Calculated properties

C23H16S (#2) | r2SCAN+rVV10 | C–H nearest-neighbor distance: 1.08 Å | closest C–C contact distance: 1.37 Å | C–S nearest-neighbor distance: 1.74 Å